Simulation summary

[one-shot HSE06 on r²SCAN+rVV10 orbitals and geometries] vacuum-separated ZrO₂ (011) slab containing 8 cation planes and constructed from the non-centrosymmetric orthorhombic structure (space group Pca2_1), polar axis c, at +3% biaxial strain, with 1 × (OH⁻ added on the positive face and H⁺ added on the negative face) per 40 Å² cell (remark: not checked against measurements; includes the effect of the field from its faces' net charge; rough, as the bare film leaves this phase): reaction energy ΔE per +/− charge pair deposited on the surfaces of the adsorbate-free slab, with H₂O as reactant (negative if downhill) = -0.497 eV
[HSE06 on r²SCAN geometries] amorphous phase of In-Ga-Zn-O with 1:2:1 cation stoichiometry, Ga atom (bonded to 4 O at 1.83 to 1.91 Å) (the lower in coupling of 2 such), defect-free, quenched sample 3 (remark: such values missed their lab check; a learned potential made the glass): ⁷¹Ga quadrupole coupling constant (C_Q) = 19.7 MHz